Relaxed structures from a DFT study of W-Si divacancy in WSi2 (I4/mmm)

They can include metastable forms and reference structures, such as a clean host or a free molecule. Learned potentials proposed many of the starting structures, and made any amorphous part.

A periodic cell (Si199W99), relaxed in r2SCAN:
298
Lattice="0 0 15.6073 0 -16.057 0 16.057 0 0" pbc="T T T"
W 0 -16.035 0.002
W 3.19 -12.845 0.002
W 6.406 -12.845 -0.001
W 9.651 -12.845 -0.001
W 12.867 -12.845 0.002
W 0 -9.655 0.002
W 3.219 -9.627 -0.001
W 12.839 -9.627 -0.001
W 0 -6.439 -0.001
W 0 -3.194 -0.001
W 3.219 -0.007 -0.001
W 12.839 -0.007 -0.001
Si 1.621 -14.466 1.288
Si 4.808 -14.452 1.299
Si 11.249 -14.452 1.299
Si 14.436 -14.466 1.288
Si 8.029 -14.449 1.289
Si 1.621 -11.224 1.288
Si 4.808 -11.239 1.299
Si 8.029 -11.242 1.289
Si 11.249 -11.239 1.299
Si 14.436 -11.224 1.288
Si 1.607 -8.037 1.299
Si 4.816 -8.03 1.287
Si 8.029 -8.029 1.287
Si 11.242 -8.03 1.287
Si 14.45 -8.038 1.299
Si 1.604 -4.817 1.289
Si 4.816 -4.817 1.287
Si 8.029 -4.817 1.288
Si 11.241 -4.817 1.287
Si 14.454 -4.817 1.289
Si 1.607 -1.596 1.299
Si 4.816 -1.604 1.287
Si 8.029 -1.604 1.287
Si 11.242 -1.604 1.287
Si 14.45 -1.596 1.299
Si 6.422 -16.054 2.61
Si 9.635 -16.054 2.61
Si 0 -15.968 2.61
Si 3.123 -12.845 2.61
Si 6.413 -12.845 2.613
Si 9.644 -12.845 2.613
Si 12.934 -12.845 2.61
Si 0 -9.722 2.61
Si 3.212 -9.634 2.608
Si 6.422 -9.636 2.61
Si 9.635 -9.636 2.61
Si 12.846 -9.634 2.608
Si 0 -6.432 2.613
Si 3.209 -6.423 2.61
Si 6.421 -6.424 2.61
Si 9.636 -6.424 2.61
Si 12.848 -6.423 2.61
Si 0 -3.201 2.613
Si 3.209 -3.21 2.61
Si 6.421 -3.209 2.61
Si 9.636 -3.209 2.61
Si 12.848 -3.21 2.61
Si 3.212 0 2.608
Si 12.846 0 2.608
W 1.645 -14.489 3.916
W 14.413 -14.489 3.916
W 4.826 -14.447 3.9
W 8.029 -14.449 3.899
W 11.231 -14.447 3.9
W 1.645 -11.201 3.916
W 4.826 -11.243 3.9
W 8.029 -11.241 3.899
W 11.231 -11.243 3.9
W 14.413 -11.201 3.917
W 1.603 -8.019 3.9
W 4.819 -8.027 3.9
W 8.029 -8.029 3.9
W 11.239 -8.027 3.9
W 14.455 -8.019 3.9
W 1.604 -4.817 3.899
W 4.817 -4.817 3.9
W 8.029 -4.817 3.901
W 11.241 -4.817 3.9
W 14.453 -4.817 3.899
W 1.603 -1.614 3.9
W 4.819 -1.607 3.9
W 8.029 -1.605 3.9
W 11.239 -1.607 3.9
W 14.455 -1.614 3.9
Si 0 -12.845 5.03
Si 0 -16.05 5.187
Si 6.417 -16.052 5.188
Si 9.64 -16.052 5.188
Si 3.192 -16.037 5.185
Si 12.865 -16.037 5.185
Si 3.205 -12.845 5.187
Si 6.42 -12.845 5.19
Si 9.637 -12.845 5.19
Si 12.852 -12.845 5.187
Si 3.192 -9.653 5.185
Si 12.865 -9.653 5.185
Si 0 -9.64 5.187
Si 6.417 -9.639 5.188
Si 9.64 -9.639 5.188
Si 0 -6.425 5.19
Si 3.207 -6.428 5.188
Si 6.422 -6.423 5.19
Si 9.636 -6.423 5.19
Si 12.851 -6.428 5.188
Si 0 -3.208 5.19
Si 3.207 -3.205 5.188
Si 6.422 -3.21 5.19
Si 9.636 -3.21 5.19
Si 12.851 -3.205 5.188
Si 4.812 -14.45 6.509
Si 8.029 -14.45 6.51
Si 11.245 -14.45 6.509
Si 1.59 -14.435 6.497
Si 14.467 -14.435 6.497
Si 1.59 -11.255 6.497
Si 14.467 -11.255 6.497
Si 4.812 -11.24 6.509
Si 8.029 -11.24 6.51
Si 11.245 -11.24 6.509
Si 1.605 -8.033 6.509
Si 4.814 -8.031 6.509
Si 8.029 -8.031 6.51
Si 11.243 -8.031 6.509
Si 14.452 -8.033 6.509
Si 1.605 -4.817 6.51
Si 4.815 -4.817 6.51
Si 8.029 -4.817 6.511
Si 11.243 -4.817 6.51
Si 14.452 -4.817 6.51
Si 1.605 -1.6 6.509
Si 4.814 -1.602 6.509
Si 8.029 -1.603 6.51
Si 11.243 -1.602 6.509
Si 14.452 -1.6 6.509
W 0 -12.845 7.795
W 3.213 -12.845 7.811
W 6.424 -12.845 7.804
W 9.634 -12.845 7.804
W 12.844 -12.845 7.811
W 0 -9.632 7.811
W 3.213 -9.633 7.804
W 6.423 -9.634 7.803
W 9.634 -9.634 7.803
W 12.844 -9.632 7.804
W 0 -6.422 7.804
W 3.212 -6.422 7.803
W 6.423 -6.423 7.803
W 9.635 -6.423 7.803
W 12.846 -6.422 7.803
W 0 -3.212 7.804
W 3.212 -3.212 7.803
W 6.423 -3.211 7.803
W 9.635 -3.211 7.803
W 12.846 -3.212 7.802
W 0 -0.002 7.811
W 3.213 -0.001 7.804
W 6.423 0 7.803
W 9.634 0 7.803
W 12.844 -0.001 7.804
Si 1.606 -14.451 9.089
Si 4.814 -14.451 9.092
Si 8.029 -14.451 9.092
Si 11.243 -14.451 9.092
Si 14.451 -14.451 9.089
Si 1.606 -11.24 9.089
Si 4.814 -11.24 9.092
Si 8.029 -11.24 9.092
Si 11.243 -11.24 9.092
Si 14.451 -11.24 9.089
Si 1.605 -8.031 9.092
Si 4.814 -8.031 9.092
Si 8.029 -8.029 9.092
Si 11.243 -8.031 9.092
Si 14.452 -8.031 9.092
Si 1.606 -4.817 9.092
Si 4.817 -4.817 9.092
Si 8.029 -4.817 9.093
Si 11.241 -4.817 9.092
Si 14.452 -4.817 9.092
Si 1.605 -1.602 9.092
Si 4.814 -1.602 9.092
Si 8.029 -1.605 9.092
Si 11.243 -1.602 9.092
Si 14.452 -1.602 9.092
Si 3.21 -16.055 10.415
Si 12.847 -16.055 10.415
Si 0 -12.845 10.413
Si 3.214 -12.845 10.412
Si 6.422 -12.845 10.414
Si 9.635 -12.845 10.414
Si 12.843 -12.845 10.412
Si 0 -9.631 10.412
Si 3.21 -9.635 10.415
Si 6.422 -9.634 10.414
Si 9.635 -9.634 10.414
Si 12.847 -9.635 10.415
Si 0 -6.423 10.414
Si 3.211 -6.423 10.414
Si 6.421 -6.424 10.414
Si 9.636 -6.424 10.414
Si 12.846 -6.423 10.414
Si 0 -3.21 10.414
Si 3.211 -3.21 10.414
Si 6.421 -3.209 10.414
Si 9.636 -3.209 10.414
Si 12.846 -3.21 10.414
Si 0 -0.002 10.412
Si 6.422 0.001 10.414
Si 9.635 0.001 10.414
W 4.817 -14.451 11.704
W 8.029 -14.45 11.706
W 11.241 -14.451 11.704
W 1.6 -14.445 11.713
W 14.458 -14.445 11.712
W 1.6 -11.246 11.712
W 4.817 -11.239 11.704
W 8.029 -11.24 11.706
W 11.241 -11.239 11.704
W 14.458 -11.246 11.712
W 1.606 -8.029 11.704
W 4.815 -8.03 11.705
W 8.029 -8.028 11.704
W 11.242 -8.03 11.706
W 14.451 -8.029 11.704
W 1.605 -4.817 11.706
W 4.817 -4.817 11.704
W 8.029 -4.817 11.703
W 11.24 -4.817 11.704
W 14.452 -4.817 11.706
W 1.606 -1.605 11.704
W 4.815 -1.603 11.705
W 8.029 -1.605 11.704
W 11.242 -1.603 11.705
W 14.451 -1.605 11.704
Si 3.192 -16.037 13.004
Si 12.866 -16.037 13.004
Si 0 -12.845 12.996
Si 3.212 -12.845 12.998
Si 6.42 -12.845 12.996
Si 9.637 -12.845 12.996
Si 12.845 -12.845 12.998
Si 3.192 -9.654 13.004
Si 12.866 -9.654 13.004
Si 0 -9.633 12.998
Si 6.422 -9.634 12.995
Si 9.636 -9.634 12.995
Si 0 -6.425 12.996
Si 3.211 -6.424 12.995
Si 6.423 -6.423 12.994
Si 9.634 -6.423 12.994
Si 12.846 -6.424 12.995
Si 0 -3.208 12.996
Si 3.211 -3.21 12.995
Si 6.423 -3.211 12.994
Si 9.634 -3.211 12.994
Si 12.846 -3.21 12.995
Si 0 0 12.998
Si 6.422 0.001 12.995
Si 9.636 0.001 12.995
Si 4.81 -14.46 14.315
Si 8.029 -14.451 14.319
Si 11.248 -14.46 14.316
Si 4.809 -11.23 14.315
Si 8.029 -11.239 14.319
Si 11.248 -11.231 14.316
Si 1.615 -8.036 14.315
Si 4.819 -8.027 14.316
Si 8.029 -8.03 14.318
Si 11.239 -8.027 14.316
Si 14.443 -8.036 14.315
Si 1.606 -4.817 14.319
Si 4.815 -4.817 14.318
Si 8.029 -4.817 14.317
Si 11.242 -4.817 14.318
Si 14.451 -4.817 14.319
Si 1.615 -1.598 14.315
Si 4.819 -1.607 14.316
Si 8.029 -1.603 14.318
Si 11.239 -1.607 14.316
Si 14.443 -1.598 14.315
Si 1.551 -14.396 14.367
Si 14.506 -14.396 14.367
Si 1.551 -11.294 14.367
Si 14.506 -11.294 14.367
W 6.425 -9.634 15.605
W 9.633 -9.634 15.605
W 3.212 -6.421 15.605
W 6.424 -6.422 15.605
W 9.633 -6.422 15.605
W 12.845 -6.421 15.605
W 3.212 -3.213 15.605
W 6.424 -3.212 15.605
W 9.633 -3.212 15.605
W 12.845 -3.213 15.605
W 6.425 0 15.605
W 9.633 0 15.605

A periodic cell (Si199W99), relaxed in r2SCAN:
298
Lattice="0 0 15.6073 0 -16.057 0 16.057 0 0" pbc="T T T"
W 3.201 -16.047 0.002
W 9.632 -12.847 0
W 6.423 -9.636 0.001
W 9.636 -9.635 0
W 12.852 -9.64 0.003
W 0.002 -6.42 0
W 3.211 -6.42 0
W 6.423 -6.423 0
W 9.636 -6.424 0
W 12.847 -6.424 0
W 6.42 -3.208 0.002
W 9.634 -3.211 0
W 12.848 -3.212 0.001
W 9.632 0.001 0
Si 1.523 -14.368 1.313
Si 4.8 -14.44 1.297
Si 8.025 -14.449 1.292
Si 11.262 -14.446 1.294
Si 4.781 -11.265 1.302
Si 11.26 -11.252 1.297
Si 14.56 -11.348 1.335
Si 8.029 -11.243 1.292
Si 1.601 -8.05 1.294
Si 4.814 -8.033 1.292
Si 8.029 -8.032 1.291
Si 11.248 -8.036 1.293
Si 14.463 -8.049 1.297
Si 1.604 -4.814 1.292
Si 4.814 -4.814 1.291
Si 8.028 -4.816 1.291
Si 11.244 -4.817 1.291
Si 14.454 -4.817 1.292
Si 1.595 -1.588 1.297
Si 4.79 -1.578 1.301
Si 8.026 -1.602 1.291
Si 11.244 -1.602 1.292
Si 14.477 -1.569 1.302
Si 14.584 -14.34 1.363
Si 1.495 -11.373 1.363
Si 9.637 -16.051 2.61
Si 12.863 -16.055 2.595
Si 3.125 -15.97 2.639
Si 12.911 -12.852 2.617
Si 6.406 -12.839 2.606
Si 9.641 -12.85 2.611
Si 0.007 -9.7 2.617
Si 3.21 -9.652 2.595
Si 12.863 -9.652 2.608
Si 6.415 -9.642 2.611
Si 9.64 -9.642 2.61
Si 0.005 -6.43 2.611
Si 3.206 -6.425 2.61
Si 6.419 -6.424 2.61
Si 9.637 -6.426 2.61
Si 12.854 -6.429 2.61
Si 3.213 -3.195 2.605
Si 6.415 -3.203 2.612
Si 9.635 -3.207 2.61
Si 12.854 -3.204 2.611
Si 16.051 -3.194 2.606
Si 6.407 -0.001 2.605
Si 0.058 -15.941 2.656
Si 3.095 -12.904 2.656
W 4.809 -14.451 3.903
W 8.009 -14.451 3.902
W 14.386 -14.514 3.943
W 11.233 -14.45 3.903
W 1.668 -11.174 3.943
W 4.838 -11.237 3.9
W 8.036 -11.24 3.901
W 11.235 -11.244 3.902
W 14.425 -11.213 3.929
W 1.604 -8.022 3.903
W 4.818 -8.024 3.901
W 8.03 -8.029 3.901
W 11.242 -8.03 3.901
W 14.456 -8.024 3.902
W 1.606 -4.797 3.902
W 4.815 -4.819 3.901
W 8.029 -4.817 3.9
W 11.24 -4.819 3.901
W 14.451 -4.824 3.901
W 1.606 -1.597 3.903
W 4.819 -1.608 3.9
W 8.03 -1.603 3.901
W 11.236 -1.606 3.901
W 14.448 -1.627 3.9
Si 0.06 -12.905 4.991
Si 9.636 -16.053 5.189
Si 12.86 -16.052 5.193
Si 0.033 -16.001 5.151
Si 3.15 -15.995 5.151
Si 3.156 -12.878 5.151
Si 6.412 -12.837 5.194
Si 9.636 -12.847 5.19
Si 12.861 -12.845 5.2
Si 12.87 -9.659 5.189
Si -0.001 -9.65 5.2
Si 3.207 -9.648 5.193
Si 6.416 -9.64 5.188
Si 9.64 -9.639 5.19
Si 0.002 -6.425 5.19
Si 3.208 -6.424 5.189
Si 6.421 -6.423 5.189
Si 9.636 -6.424 5.19
Si 12.851 -6.428 5.19
Si 3.215 -3.198 5.193
Si 6.415 -3.203 5.187
Si 9.634 -3.209 5.189
Si 12.852 -3.204 5.188
Si 16.049 -3.2 5.194
Si 6.41 -0.003 5.193
Si 8.024 -14.45 6.511
Si 11.245 -14.451 6.512
Si 1.59 -14.435 6.493
Si 4.812 -14.448 6.505
Si 14.458 -14.436 6.501
Si 4.796 -11.254 6.502
Si 14.486 -11.274 6.493
Si 1.59 -11.246 6.501
Si 8.029 -11.24 6.51
Si 11.246 -11.242 6.51
Si 1.606 -8.033 6.512
Si 4.816 -8.029 6.51
Si 8.029 -8.03 6.51
Si 11.245 -8.033 6.509
Si 14.454 -8.035 6.51
Si 1.605 -4.813 6.511
Si 4.816 -4.815 6.51
Si 8.028 -4.816 6.51
Si 11.242 -4.817 6.51
Si 14.451 -4.817 6.51
Si 1.603 -1.6 6.505
Si 4.795 -1.583 6.501
Si 8.027 -1.604 6.51
Si 11.241 -1.604 6.51
Si 14.466 -1.585 6.502
W 0.007 -16.054 7.798
W 3.207 -16.052 7.797
W 3.209 -12.852 7.798
W 0.005 -12.85 7.785
W 6.422 -12.844 7.806
W 9.631 -12.846 7.804
W 12.837 -12.844 7.817
W -0.001 -9.625 7.817
W 3.219 -9.628 7.81
W 6.423 -9.634 7.802
W 9.634 -9.633 7.804
W 12.844 -9.632 7.805
W 0.001 -6.419 7.804
W 3.213 -6.419 7.803
W 6.424 -6.421 7.803
W 9.634 -6.423 7.803
W 12.845 -6.422 7.804
W -0.001 -3.211 7.806
W 3.212 -3.21 7.805
W 6.42 -3.209 7.801
W 9.633 -3.212 7.803
W 12.845 -3.212 7.802
W 6.421 0 7.805
W 9.631 -0.001 7.803
W 12.839 -0.007 7.81
Si 8.028 -14.45 9.093
Si 11.24 -14.451 9.095
Si 14.445 -14.45 9.089
Si 1.604 -14.449 9.079
Si 4.819 -14.45 9.093
Si 1.605 -11.233 9.089
Si 4.815 -11.239 9.09
Si 8.028 -11.24 9.093
Si 11.242 -11.241 9.094
Si 14.451 -11.24 9.086
Si 1.605 -8.028 9.095
Si 4.816 -8.029 9.093
Si 8.028 -8.03 9.092
Si 11.244 -8.032 9.092
Si 14.452 -8.031 9.094
Si 1.605 -4.816 9.093
Si 4.816 -4.816 9.093
Si 8.027 -4.816 9.092
Si 11.242 -4.817 9.092
Si 14.451 -4.817 9.093
Si 1.604 -1.608 9.093
Si 4.814 -1.602 9.09
Si 8.027 -1.605 9.093
Si 11.241 -1.604 9.093
Si 14.451 -1.604 9.09
Si 3.209 -16.055 10.41
Si -0.002 -12.844 10.406
Si 3.211 -12.843 10.41
Si 6.422 -12.844 10.414
Si 9.635 -12.845 10.415
Si 12.846 -12.845 10.414
Si 0 -9.634 10.414
Si 3.212 -9.634 10.413
Si 6.423 -9.634 10.413
Si 9.636 -9.635 10.414
Si 12.847 -9.636 10.413
Si 0 -6.423 10.415
Si 3.211 -6.423 10.415
Si 6.423 -6.423 10.415
Si 9.635 -6.423 10.415
Si 12.846 -6.424 10.414
Si -0.001 -3.211 10.414
Si 3.211 -3.21 10.414
Si 6.422 -3.211 10.414
Si 9.634 -3.212 10.415
Si 12.846 -3.211 10.413
Si 6.422 0 10.414
Si 9.634 0 10.415
Si 12.846 0 10.413
Si 16.055 0.001 10.41
W 1.609 -14.454 11.692
W 4.817 -14.451 11.702
W 8.027 -14.451 11.705
W 11.236 -14.453 11.705
W 14.45 -14.454 11.697
W 1.609 -11.238 11.696
W 4.821 -11.239 11.702
W 8.029 -11.239 11.705
W 11.238 -11.239 11.706
W 14.448 -11.236 11.699
W 1.607 -8.025 11.705
W 4.819 -8.027 11.705
W 8.029 -8.028 11.706
W 11.24 -8.028 11.706
W 14.45 -8.026 11.706
W 1.606 -4.816 11.705
W 4.818 -4.816 11.705
W 8.028 -4.817 11.706
W 11.24 -4.818 11.706
W 14.45 -4.818 11.705
W 1.606 -1.606 11.702
W 4.818 -1.606 11.704
W 8.028 -1.606 11.705
W 11.238 -1.608 11.705
W 14.45 -1.61 11.702
Si 3.209 -16.055 12.996
Si 16.055 -16.052 12.996
Si -0.001 -12.845 12.99
Si 3.207 -12.844 12.996
Si 6.421 -12.844 12.997
Si 9.637 -12.845 12.998
Si 12.852 -12.847 12.998
Si 0.001 -9.64 12.998
Si 3.21 -9.637 12.997
Si 6.422 -9.635 12.998
Si 9.637 -9.636 12.999
Si 12.849 -9.638 12.999
Si 0 -6.425 12.998
Si 3.211 -6.424 12.998
Si 6.421 -6.425 12.999
Si 9.636 -6.425 12.999
Si 12.848 -6.425 12.999
Si -0.001 -3.21 12.997
Si 3.21 -3.209 12.997
Si 6.421 -3.209 12.999
Si 9.636 -3.21 12.999
Si 12.847 -3.211 12.998
Si 6.421 0.001 12.997
Si 9.636 0.001 12.998
Si 12.848 0.001 12.997
Si 1.607 -14.452 14.321
Si 14.445 -14.459 14.326
Si 4.817 -14.446 14.315
Si 8.029 -14.449 14.318
Si 11.245 -14.449 14.32
Si 1.614 -11.234 14.326
Si 4.813 -11.243 14.32
Si 8.029 -11.242 14.319
Si 11.248 -11.245 14.322
Si 14.453 -11.241 14.323
Si 1.604 -8.034 14.32
Si 4.808 -8.038 14.321
Si 8.028 -8.033 14.32
Si 11.25 -8.038 14.322
Si 14.457 -8.036 14.322
Si 1.604 -4.817 14.317
Si 4.814 -4.816 14.319
Si 8.027 -4.816 14.319
Si 11.245 -4.816 14.32
Si 14.454 -4.817 14.319
Si 1.601 -1.605 14.315
Si 4.808 -1.596 14.323
Si 8.028 -1.603 14.319
Si 11.25 -1.597 14.321
Si 14.454 -1.601 14.32
W 0.004 -12.85 15.527
W 3.221 -12.852 15.597
W 6.427 -12.845 15.604
W 12.839 -12.849 15.6
W 0.003 -9.628 15.6
W 3.214 -9.636 15.604
W 0 -3.215 15.604
W 3.21 -3.209 15.604
W 0.007 -0.01 15.597
W 6.42 0.002 15.604
W 12.847 -0.002 15.604

A periodic cell (Si199W99), relaxed in r2SCAN:
298
Lattice="0 0 15.6073 0 -16.057 0 16.057 0 0" pbc="T T T"
W 3.209 -16.044 0.003
W 6.412 -12.846 -0.001
W 3.209 -9.647 0.002
W 3.211 -6.438 -0.001
W 6.421 -6.42 0
W 9.636 -6.423 -0.001
W 3.211 -3.196 -0.001
W 6.421 -3.214 -0.001
W 9.636 -3.211 -0.001
Si 8.016 -14.455 1.294
Si 4.718 -14.361 1.261
Si 11.257 -14.44 1.291
Si 1.545 -14.344 1.299
Si 14.567 -14.334 1.342
Si 14.567 -11.356 1.342
Si 1.545 -11.347 1.299
Si 4.719 -11.329 1.261
Si 11.257 -11.251 1.291
Si 8.017 -11.236 1.294
Si 1.591 -8.052 1.299
Si 14.464 -8.054 1.291
Si 4.821 -8.043 1.295
Si 8.024 -8.036 1.288
Si 11.245 -8.036 1.289
Si 1.605 -4.817 1.29
Si 4.814 -4.817 1.29
Si 8.027 -4.817 1.29
Si 11.243 -4.817 1.289
Si 14.456 -4.817 1.29
Si 1.591 -1.581 1.299
Si 4.821 -1.591 1.295
Si 8.024 -1.598 1.288
Si 11.245 -1.598 1.289
Si 14.464 -1.58 1.291
Si 9.639 -16.051 2.608
Si 0.017 -15.974 2.61
Si 3.21 -16.048 2.602
Si 6.399 -16.031 2.598
Si 12.858 -16.044 2.598
Si 3.161 -12.845 2.639
Si 6.417 -12.845 2.608
Si 9.638 -12.845 2.608
Si 12.907 -12.846 2.615
Si 0.017 -9.717 2.61
Si 6.399 -9.66 2.598
Si 3.21 -9.643 2.602
Si 9.639 -9.64 2.608
Si 12.858 -9.647 2.598
Si 0 -6.431 2.609
Si 3.207 -6.431 2.61
Si 6.42 -6.427 2.609
Si 9.637 -6.427 2.609
Si 12.852 -6.429 2.608
Si 0 -3.203 2.609
Si 3.207 -3.203 2.61
Si 6.42 -3.207 2.61
Si 9.637 -3.207 2.609
Si 12.852 -3.205 2.608
W 1.659 -14.488 3.933
W 8.028 -14.451 3.903
W 14.414 -14.492 3.932
W 4.827 -14.444 3.902
W 11.232 -14.446 3.898
W 1.659 -11.203 3.933
W 4.828 -11.247 3.902
W 8.028 -11.239 3.903
W 11.232 -11.245 3.898
W 14.414 -11.199 3.932
W 1.601 -8.019 3.902
W 4.819 -8.028 3.903
W 8.027 -8.031 3.898
W 11.241 -8.029 3.899
W 14.458 -8.022 3.897
W 1.607 -4.817 3.9
W 4.816 -4.817 3.9
W 8.03 -4.817 3.9
W 11.241 -4.817 3.9
W 14.451 -4.817 3.9
W 1.601 -1.615 3.902
W 4.819 -1.607 3.903
W 8.027 -1.603 3.898
W 11.241 -1.605 3.899
W 14.458 -1.612 3.897
Si 0.001 -12.846 5.038
Si 6.419 -16.054 5.187
Si 9.64 -16.053 5.187
Si 0.002 -16.045 5.19
Si 3.193 -16.04 5.189
Si 12.865 -16.039 5.185
Si 3.208 -12.845 5.194
Si 6.428 -12.845 5.195
Si 9.639 -12.845 5.189
Si 12.858 -12.846 5.19
Si 3.193 -9.65 5.189
Si 12.865 -9.652 5.185
Si 0.002 -9.646 5.189
Si 6.419 -9.637 5.187
Si 9.64 -9.637 5.187
Si 0.001 -6.427 5.189
Si 3.208 -6.428 5.189
Si 6.423 -6.424 5.189
Si 9.635 -6.426 5.187
Si 12.851 -6.429 5.187
Si 0.001 -3.207 5.189
Si 3.208 -3.206 5.189
Si 6.423 -3.21 5.189
Si 9.635 -3.208 5.187
Si 12.851 -3.205 5.187
Si 4.816 -14.452 6.511
Si 8.03 -14.452 6.511
Si 11.246 -14.45 6.508
Si 1.593 -14.438 6.501
Si 14.466 -14.437 6.499
Si 1.593 -11.253 6.501
Si 14.466 -11.254 6.499
Si 4.816 -11.239 6.511
Si 8.03 -11.239 6.511
Si 11.246 -11.241 6.508
Si 1.605 -8.033 6.509
Si 4.815 -8.031 6.509
Si 8.03 -8.03 6.509
Si 11.244 -8.032 6.507
Si 14.453 -8.033 6.508
Si 1.605 -4.817 6.51
Si 4.816 -4.817 6.51
Si 8.03 -4.817 6.51
Si 11.243 -4.817 6.509
Si 14.452 -4.817 6.509
Si 1.605 -1.601 6.509
Si 4.815 -1.603 6.509
Si 8.03 -1.604 6.509
Si 11.244 -1.602 6.507
Si 14.453 -1.601 6.508
W 0.002 -12.845 7.791
W 3.219 -12.845 7.813
W 6.425 -12.845 7.806
W 9.633 -12.845 7.803
W 12.841 -12.845 7.81
W 0.001 -9.629 7.81
W 3.216 -9.631 7.808
W 6.426 -9.632 7.803
W 9.634 -9.632 7.802
W 12.842 -9.629 7.805
W 0 -6.42 7.804
W 3.212 -6.421 7.803
W 6.424 -6.422 7.803
W 9.635 -6.422 7.802
W 12.845 -6.421 7.802
W 0 -3.213 7.804
W 3.212 -3.212 7.803
W 6.424 -3.212 7.803
W 9.635 -3.212 7.802
W 12.845 -3.212 7.802
W 0.001 -0.005 7.811
W 3.217 -0.003 7.808
W 6.426 -0.002 7.803
W 9.634 -0.002 7.802
W 12.842 -0.004 7.805
Si 1.605 -14.451 9.088
Si 4.817 -14.452 9.094
Si 8.03 -14.452 9.093
Si 11.242 -14.451 9.092
Si 14.451 -14.452 9.086
Si 1.605 -11.239 9.088
Si 4.817 -11.239 9.094
Si 8.03 -11.239 9.093
Si 11.242 -11.24 9.092
Si 14.451 -11.239 9.086
Si 1.604 -8.03 9.092
Si 4.816 -8.03 9.093
Si 8.03 -8.028 9.094
Si 11.242 -8.03 9.093
Si 14.452 -8.03 9.093
Si 1.605 -4.817 9.093
Si 4.817 -4.817 9.093
Si 8.03 -4.817 9.093
Si 11.241 -4.817 9.093
Si 14.451 -4.817 9.093
Si 1.604 -1.604 9.092
Si 4.816 -1.604 9.093
Si 8.03 -1.606 9.094
Si 11.242 -1.604 9.093
Si 14.452 -1.604 9.093
Si 3.212 -12.845 10.418
Si 6.428 -12.845 10.413
Si 9.635 -12.845 10.413
Si 12.845 -12.845 10.412
Si 16.052 -12.845 10.405
Si 0 -9.635 10.414
Si 3.211 -9.63 10.412
Si 6.423 -9.634 10.416
Si 9.635 -9.635 10.414
Si 12.847 -9.635 10.413
Si 0 -6.424 10.414
Si 3.211 -6.423 10.414
Si 6.423 -6.424 10.415
Si 9.634 -6.424 10.416
Si 12.848 -6.425 10.415
Si 0 -3.21 10.414
Si 3.211 -3.211 10.414
Si 6.423 -3.21 10.415
Si 9.634 -3.209 10.416
Si 12.848 -3.209 10.415
Si 0 0.001 10.414
Si 3.211 -0.003 10.412
Si 6.423 0 10.416
Si 9.634 0.001 10.414
Si 12.847 0.001 10.413
W 8.027 -14.452 11.701
W 11.236 -14.452 11.703
W 14.449 -14.455 11.694
W 1.614 -14.447 11.704
W 4.815 -14.448 11.709
W 1.614 -11.243 11.704
W 4.815 -11.243 11.709
W 8.027 -11.239 11.701
W 11.236 -11.239 11.703
W 14.449 -11.236 11.694
W 1.606 -8.027 11.702
W 4.819 -8.028 11.702
W 8.027 -8.03 11.707
W 11.239 -8.027 11.704
W 14.452 -8.028 11.705
W 1.607 -4.817 11.705
W 4.817 -4.817 11.706
W 8.029 -4.817 11.706
W 11.239 -4.817 11.704
W 14.451 -4.817 11.704
W 1.606 -1.607 11.702
W 4.819 -1.606 11.702
W 8.027 -1.604 11.707
W 11.239 -1.607 11.704
W 14.452 -1.606 11.705
Si 3.208 -16.055 13
Si 12.848 -16.054 12.997
Si 0.018 -16.031 13.004
Si 6.404 -16.038 13.006
Si 3.209 -12.845 12.992
Si 6.421 -12.845 13.001
Si 9.632 -12.845 12.997
Si 12.853 -12.845 12.996
Si 16.053 -12.845 12.993
Si 0.018 -9.659 13.004
Si 6.404 -9.653 13.006
Si 3.208 -9.636 13
Si 9.634 -9.635 12.997
Si 12.848 -9.637 12.997
Si 0 -6.425 12.998
Si 3.21 -6.427 12.997
Si 6.421 -6.425 12.998
Si 9.636 -6.425 12.998
Si 12.847 -6.425 12.997
Si 0 -3.209 12.997
Si 3.21 -3.207 12.997
Si 6.422 -3.209 12.998
Si 9.636 -3.209 12.998
Si 12.847 -3.209 12.997
Si 9.635 0.001 12.997
Si 8.019 -14.456 14.314
Si 14.452 -14.461 14.319
Si 11.241 -14.446 14.319
Si 8.019 -11.235 14.314
Si 11.241 -11.245 14.319
Si 14.452 -11.23 14.319
Si 1.595 -8.041 14.315
Si 4.817 -8.044 14.318
Si 8.022 -8.038 14.321
Si 11.248 -8.039 14.321
Si 14.456 -8.036 14.321
Si 1.605 -4.817 14.318
Si 4.814 -4.817 14.319
Si 8.027 -4.817 14.319
Si 11.242 -4.817 14.318
Si 14.455 -4.817 14.318
Si 1.595 -1.593 14.315
Si 4.817 -1.59 14.317
Si 8.022 -1.596 14.321
Si 11.248 -1.594 14.321
Si 14.456 -1.598 14.321
Si 1.661 -14.401 14.359
Si 4.765 -14.403 14.357
Si 1.661 -11.29 14.359
Si 4.765 -11.288 14.356
W 0.003 -12.845 15.519
W 9.637 -16.055 15.606
W 12.845 -16.054 15.605
W 9.611 -12.845 15.604
W 12.838 -12.846 15.594
W -0.002 -9.623 15.599
W 6.428 -9.629 15.604
W 9.637 -9.636 15.606
W 12.845 -9.637 15.605
W 0.001 -6.417 15.605
W 12.846 -6.422 15.605
W 0.001 -3.216 15.605
W 12.846 -3.212 15.605
W -0.001 -0.011 15.599
W 6.428 -0.005 15.604
